First-principles data

At the DFT-PBEsol level, Cd4SnTe5 (Imm2) (remark: without LO-TO splitting) shows a highest Γ-point phonon frequency of 153 cm-1.

According to DFT (r2SCAN), Cs4Au4Se2TeS (Imm2) has a directional harmonic mean hole mass ⟨1/mh*⟩⁻¹ of 0.793 m0.

At the HISS level, Ga4NP2Sb (P3m1) shows a compression modulus of 92 GPa.

At the DFT (LDA) level, Li2Cd2PSb (R3m) shows a cell volume per atom of 20.6 A^3/atom.